At the a collision-limit estimate on ωB97M-V//PBE0-D3(BJ) level, the gas-phase reaction [AlH2I]2 → 2 AlH2I (remark: not checked against measurements) shows an upper-bound log10 k(p→∞) at 200 °C, with k in s⁻¹ of 5.3, an upper-bound log10 k(p→∞) at 300 °C, with k in s⁻¹ of 7.6 and an upper-bound log10 k(p→∞) at 400 °C, with k in s⁻¹ of 9.2.

According to a collision-limit estimate on ωB97M(2)//PBE0-D3(BJ), the gas-phase reaction AlH3(OMe2) → AlH3 + Me2O (remark: not checked against measurements) has an upper-bound log10 k(p→∞) at 200 °C, with k in s⁻¹ of 6.2, an upper-bound log10 k(p→∞) at 300 °C, with k in s⁻¹ of 8.0 and an upper-bound log10 k(p→∞) at 400 °C, with k in s⁻¹ of 9.3.

According to a collision-limit estimate on ωB97M-V//PBE0-D3(BJ), the gas-phase reaction TiCl3(NC4H8) → TiCl3 + NC4H8 (NC4H8: pyrrolidino) (remark: not checked against measurements; unsure, as CCSD(T) disagrees) has an upper-bound log10 k(p→∞) at 200 °C, with k in s⁻¹ of -11.7, an upper-bound log10 k(p→∞) at 300 °C, with k in s⁻¹ of -6.3 and an upper-bound log10 k(p→∞) at 400 °C, with k in s⁻¹ of -2.5.

At the a collision-limit estimate on ωB97M-V//PBE0-D3(BJ) level, the gas-phase reaction TiI(OMe)3 → Ti(OMe)3 + I (remark: not checked against measurements; unsure, as CCSD(T) disagrees) shows an upper-bound log10 k(p→∞) at 200 °C, with k in s⁻¹ of -9.0, an upper-bound log10 k(p→∞) at 300 °C, with k in s⁻¹ of -4.2 and an upper-bound log10 k(p→∞) at 400 °C, with k in s⁻¹ of -0.8.

At the a collision-limit estimate on PBE0-D3(BJ) level, the gas-phase reaction GeH3(iBu) → GeH3 + iBu (remark: not checked against measurements) shows an upper-bound log10 k(p→∞) at 200 °C, with k in s⁻¹ of -14.6, an upper-bound log10 k(p→∞) at 300 °C, with k in s⁻¹ of -8.7 and an upper-bound log10 k(p→∞) at 400 °C, with k in s⁻¹ of -4.6.

At the a collision-limit estimate on ωB97M-V//PBE0-D3(BJ) level, the gas-phase reaction AuMe3(vtms) → AuMe3 + SiMe3(vinyl) (vtms: vinyltrimethylsilane) (remark: not checked against measurements) shows an upper-bound log10 k(p→∞) at 200 °C, with k in s⁻¹ of 10.3, an upper-bound log10 k(p→∞) at 300 °C, with k in s⁻¹ of 12.0 and an upper-bound log10 k(p→∞) at 400 °C, with k in s⁻¹ of 13.1.

According to a collision-limit estimate on PBE0-D3(BJ), the gas-phase reaction Sn(NEtMe)4 → Sn(NEtMe)3 + NEtMe (remark: not checked against measurements) has an upper-bound log10 k(p→∞) at 200 °C, with k in s⁻¹ of -3.1, an upper-bound log10 k(p→∞) at 300 °C, with k in s⁻¹ of 1.1 and an upper-bound log10 k(p→∞) at 400 °C, with k in s⁻¹ of 4.0.

According to a collision-limit estimate on r²SCAN-D4//PBE0-D3(BJ), the gas-phase reaction GeMe3F → GeMe3 + F (remark: not checked against measurements) has an upper-bound log10 k(p→∞) at 200 °C, with k in s⁻¹ of -43.8, an upper-bound log10 k(p→∞) at 300 °C, with k in s⁻¹ of -33.1 and an upper-bound log10 k(p→∞) at 400 °C, with k in s⁻¹ of -25.6.

According to a collision-limit estimate on ωB97M(2)//PBE0-D3(BJ), the gas-phase reaction NBr3 → NBr2 + Br (remark: not checked against measurements) has an upper-bound log10 k(p→∞) at 200 °C, with k in s⁻¹ of 3.7, an upper-bound log10 k(p→∞) at 300 °C, with k in s⁻¹ of 6.0 and an upper-bound log10 k(p→∞) at 400 °C, with k in s⁻¹ of 7.6.

At the a collision-limit estimate on ωB97M(2)//PBE0-D3(BJ) level, the gas-phase reaction Ga(dmae) → Ga + dmae (dmae: 2-dimethylaminoethoxo) (remark: not checked against measurements) shows an upper-bound log10 k(p→∞) at 200 °C, with k in s⁻¹ of -31.3, an upper-bound log10 k(p→∞) at 300 °C, with k in s⁻¹ of -22.9 and an upper-bound log10 k(p→∞) at 400 °C, with k in s⁻¹ of -16.9.

At the a collision-limit estimate on ωB97M-V//PBE0-D3(BJ) level, the gas-phase reaction MnCp(CO)2(OH2) → MnCp(CO)(OH2) + CO (remark: not checked against measurements; unsure, as CCSD(T) disagrees; a ground state's spin is unsure) shows an upper-bound log10 k(p→∞) at 200 °C, with k in s⁻¹ of 8.2, an upper-bound log10 k(p→∞) at 300 °C, with k in s⁻¹ of 10.4 and an upper-bound log10 k(p→∞) at 400 °C, with k in s⁻¹ of 12.0.

At the a collision-limit estimate on PBE0-D3(BJ) level, the gas-phase reaction Y(iPrCp)3 → Y(iPrCp)2 + iPrCp (remark: not checked against measurements) shows an upper-bound log10 k(p→∞) at 200 °C, with k in s⁻¹ of -21.0, an upper-bound log10 k(p→∞) at 300 °C, with k in s⁻¹ of -13.6 and an upper-bound log10 k(p→∞) at 400 °C, with k in s⁻¹ of -8.4.

At the a collision-limit estimate on r²SCAN-D4//PBE0-D3(BJ) level, the gas-phase reaction Sn(NH2)(NMe2)3 → Sn(NMe2)3 + NH2 (remark: not checked against measurements) shows an upper-bound log10 k(p→∞) at 200 °C, with k in s⁻¹ of -8.8, an upper-bound log10 k(p→∞) at 300 °C, with k in s⁻¹ of -4.1 and an upper-bound log10 k(p→∞) at 400 °C, with k in s⁻¹ of -0.8.

According to a collision-limit estimate on ωB97M(2)//PBE0-D3(BJ), the gas-phase reaction HfCl(OiPr)3 → HfCl(OiPr)2 + OiPr (remark: not checked against measurements) has an upper-bound log10 k(p→∞) at 200 °C, with k in s⁻¹ of -36.2, an upper-bound log10 k(p→∞) at 300 °C, with k in s⁻¹ of -26.4 and an upper-bound log10 k(p→∞) at 400 °C, with k in s⁻¹ of -19.5.

According to a collision-limit estimate on ωB97M(2)//PBE0-D3(BJ), the gas-phase reaction MoBr4 → MoBr3 + Br (remark: not checked against measurements) has an upper-bound log10 k(p→∞) at 200 °C, with k in s⁻¹ of -13.9, an upper-bound log10 k(p→∞) at 300 °C, with k in s⁻¹ of -8.4 and an upper-bound log10 k(p→∞) at 400 °C, with k in s⁻¹ of -4.6.

At the a collision-limit estimate on r²SCAN-D4//PBE0-D3(BJ) level, the gas-phase reaction InMe2(OCH2CF3) → InMe2 + OCH2CF3 (remark: not checked against measurements) shows an upper-bound log10 k(p→∞) at 200 °C, with k in s⁻¹ of -17.9, an upper-bound log10 k(p→∞) at 300 °C, with k in s⁻¹ of -11.2 and an upper-bound log10 k(p→∞) at 400 °C, with k in s⁻¹ of -6.6.

At the a collision-limit estimate on CCSD(T)//PBE0-D3(BJ) level, the gas-phase reaction La(vinyl)Cl2 → LaCl2 + vinyl (remark: not checked against measurements) shows an upper-bound log10 k(p→∞) at 200 °C, with k in s⁻¹ of -18.4, an upper-bound log10 k(p→∞) at 300 °C, with k in s⁻¹ of -11.9 and an upper-bound log10 k(p→∞) at 400 °C, with k in s⁻¹ of -7.4.

At the a collision-limit estimate on ωB97M(2)//PBE0-D3(BJ) level, the gas-phase reaction CoCl2(AsH3) → CoCl2 + AsH3 (remark: not checked against measurements) shows an upper-bound log10 k(p→∞) at 200 °C, with k in s⁻¹ of 10.1, an upper-bound log10 k(p→∞) at 300 °C, with k in s⁻¹ of 11.1 and an upper-bound log10 k(p→∞) at 400 °C, with k in s⁻¹ of 11.8.

At the a collision-limit estimate on ωB97M-V//PBE0-D3(BJ) level, the gas-phase reaction MoCl4(NCMe)2 → MoCl3(NCMe)2 + Cl (NCMe: acetonitrile) (remark: not checked against measurements; a ground state's spin is unsure) shows an upper-bound log10 k(p→∞) at 200 °C, with k in s⁻¹ of -12.9, an upper-bound log10 k(p→∞) at 300 °C, with k in s⁻¹ of -7.8 and an upper-bound log10 k(p→∞) at 400 °C, with k in s⁻¹ of -4.1.

At the a collision-limit estimate on ωB97M-V//PBE0-D3(BJ) level, the gas-phase reaction ReCp(CO)2(NMe3) → ReCp(CO)2 + NMe3 (remark: not checked against measurements) shows an upper-bound log10 k(p→∞) at 200 °C, with k in s⁻¹ of 0.1, an upper-bound log10 k(p→∞) at 300 °C, with k in s⁻¹ of 3.5 and an upper-bound log10 k(p→∞) at 400 °C, with k in s⁻¹ of 5.8.

According to a collision-limit estimate on CCSD(T)//PBE0-D3(BJ), the gas-phase reaction SiCl(OH)3 → SiCl(OH)2 + OH (remark: not checked against measurements) has an upper-bound log10 k(p→∞) at 200 °C, with k in s⁻¹ of -43.8, an upper-bound log10 k(p→∞) at 300 °C, with k in s⁻¹ of -32.9 and an upper-bound log10 k(p→∞) at 400 °C, with k in s⁻¹ of -25.3.

At the a collision-limit estimate on ωB97M(2)//PBE0-D3(BJ) level, the gas-phase reaction InMe3 → InMe2 + Me (remark: not checked against measurements) shows an upper-bound log10 k(p→∞) at 200 °C, with k in s⁻¹ of -11.6, an upper-bound log10 k(p→∞) at 300 °C, with k in s⁻¹ of -6.3 and an upper-bound log10 k(p→∞) at 400 °C, with k in s⁻¹ of -2.7.

According to a collision-limit estimate on CCSD(T)//PBE0-D3(BJ), the gas-phase reaction CH2Cl2 → CH2Cl + Cl (remark: not checked against measurements) has an upper-bound log10 k(p→∞) at 200 °C, with k in s⁻¹ of -18.4, an upper-bound log10 k(p→∞) at 300 °C, with k in s⁻¹ of -12.1 and an upper-bound log10 k(p→∞) at 400 °C, with k in s⁻¹ of -7.7.

According to a collision-limit estimate on ωB97M-V//PBE0-D3(BJ), the gas-phase reaction BCl2(O2CH) → BCl2 + O2CH (remark: not checked against measurements) has an upper-bound log10 k(p→∞) at 200 °C, with k in s⁻¹ of -42.3, an upper-bound log10 k(p→∞) at 300 °C, with k in s⁻¹ of -31.6 and an upper-bound log10 k(p→∞) at 400 °C, with k in s⁻¹ of -24.2.